Crystal & Case & Method & Remark & Result \\
\hline
amorphous In-Ga-Zn-O (In:Ga:Zn = 2:3:1) & O atom (bonded to 2 In and 1 Ga; to 3 In and 1 Ga without the defect; 2.73 Å from the defect) at an O vacancy (charge 0; the missing O was bonded to 1 In and 2 Ga; nearest metals In at 1.3 Å, Ga at 1.8 Å, Ga at 2.4 Å, In at 3.3 Å and Zn at 3.5 Å) & HSE06 on r2SCAN geometries & such values missed their lab check; a learned potential made the glass & quadrupole coupling C_Q of ¹⁷O 4.81 MHz \\
indium gallium oxide (amorphous, 1 In per 5 Ga) & O atom (bonded to 3 Ga at 1.80 to 1.89 Å), pristine structure from quench run 8 & HSE06 on r2SCAN geometries & such values missed their lab check; a learned potential made the glass & quadrupole coupling C_Q of ¹⁷O 4.91 MHz \\
amorphous Ga-Zn oxide (Ga:Zn = 5:1) & O atom (bonded to 3 Ga and 1 Zn at 1.91 to 2.39 Å), defect-free, quenched sample 7 & HSE06 on r2SCAN geometries & such values missed their lab check; a learned potential made the glass & quadrupole coupling C_Q of ¹⁷O 2.95 MHz \\
gallium zinc oxide (amorphous, 1 Ga per 1 Zn) & O atom (bonded to 2 Ga and 1 Zn; 3.53 Å from the defect) at interstitial H (charge +1; as a hydroxyl; nearest metals Ga at 2.4 Å, Zn at 2.6 Å, Ga at 3.2 Å, Zn at 3.4 Å and Zn at 3.6 Å) & r²SCAN & such values missed their lab check; a learned potential made the glass; includes a lasting rearrangement of the glass & quadrupole coupling C_Q of ¹⁷O 4.20 MHz; field-gradient asymmetry η 0.82 \\
amorphous Ga2O3 & O atom (neighbours Ga at 1.76 Å (which has 4 O), Ga at 1.90 Å (4 O), Ga at 2.05 Å (6 O); 3.6 Å from the defect) at an O vacancy with one H 2.3 Å away (charge -1; as H on metal; the missing O was bonded to 3 Ga; the metals nearest to the vacant site are Ga at 1.0 Å, Ga at 1.7 Å, Ga at 3.0 Å, Ga at 3.5 Å and Ga at 3.6 Å) & LAK on r2SCAN geometries & such values missed their lab check; a learned potential made the glass; metals trap two of the electrons; includes a lasting rearrangement of the glass & quadrupole coupling C_Q of ¹⁷O 5.30 MHz; field-gradient asymmetry η 0.62 \\
indium gallium oxide (amorphous, 2 In per 1 Ga) & O atom (bonded to 2 In and 1 Ga; 3.67 Å from the defect) at interstitial H (charge +1; as a hydroxyl; nearest metals In at 2.6 Å, Ga at 2.6 Å, In at 2.7 Å, In at 2.8 Å and In at 3.5 Å) & r²SCAN & such values missed their lab check; a learned potential made the glass; the sign means little, as η is near 1 & quadrupole coupling C_Q of ¹⁷O -6.02 MHz; field-gradient asymmetry η 0.93 \\
gallium zinc oxide (amorphous, 2 Ga per 1 Zn) & O atom (bonded to 1 Ga and 2 Zn; 1.61 Å from the defect) at interstitial H (charge +1; as a hydroxyl; nearest metals Ga at 2.4 Å, Ga at 2.6 Å, Zn at 2.6 Å, Ga at 2.6 Å and Zn at 3.2 Å) & r²SCAN & such values missed their lab check; a learned potential made the glass & quadrupole coupling C_Q of ¹⁷O -3.45 MHz; field-gradient asymmetry η 0.57 \\
amorphous In-Ga-Zn-O (In:Ga:Zn = 1:4:1) & O atom (bonded to 1 In, 1 Ga and 1 Zn; 3.75 Å from the defect) at an O vacancy (charge 0; the missing O was bonded to 1 In, 1 Ga and 2 Zn; nearest metals Zn at 1.7 Å, In at 1.7 Å, Zn at 1.8 Å, Ga at 2.4 Å and Ga at 3.6 Å) & r²SCAN & such values missed their lab check; a learned potential made the glass & quadrupole coupling C_Q of ¹⁷O 5.55 MHz; field-gradient asymmetry η 0.25 \\
indium zinc oxide (amorphous, 1 In per 2 Zn) & O atom (bonded to 2 In and 2 Zn; 2.71 Å from the defect) at an O vacancy holding one H (charge +1; as H on metal; the missing O was bonded to 4 Zn; nearest metals Zn at 1.9 Å, Zn at 1.9 Å, Zn at 2.0 Å, Zn at 2.5 Å and Zn at 3.5 Å) & HSE06 on r2SCAN geometries & such values missed their lab check; a learned potential made the glass & quadrupole coupling C_Q of ¹⁷O 2.71 MHz \\